DFT results

SnCu3 (#139), substitutional Au on the Cu site (AuCu) (site 2 of 2), 1 in 24
functional: HSE03
density of states N(E) averaged over approximately E_F ± 0.4 eV: 0.228 states/eV per atom

Ru2MgGe2 (#139)
functional: SOGGA
density of states N(E) averaged over approximately E_F ± 0.4 eV: 0.389 states/eV per atom

A15 SnV3, substitutional Au on the Sn site (Au_Sn), 1 in 8
functional: GGA-PBEsol
density of states N(E) averaged over approximately E_F ± 0.4 eV: 1.310 states/eV per atom

PdV4S8 (#119)
functional: GGA-PBEsol
density of states N(E) averaged over approximately E_F ± 0.4 eV: 0.880 states/eV per atom

VZr4C2N3 (#44), neutral C on the N site (C_N) (site 3 of 3), 30-atom cell
functional: GGA-PBEsol
density of states N(E) averaged over approximately E_F ± 0.4 eV: 0.382 states/eV per atom

Sc6Se2S3 (#12)
functional: GGA-PBEsol
density of states N(E) averaged over approximately E_F ± 0.4 eV: 0.508 states/eV per atom

Al3NiRhIr (#156), neutral Rh vacancy (VRh), 36-atom cell
functional: HSE06
density of states N(E) averaged over approximately E_F ± 0.4 eV: 0.322 states/eV per atom

Ga2ZnCu9 (#123)
functional: LDA
density of states N(E) averaged over approximately E_F ± 0.4 eV: 0.286 states/eV per atom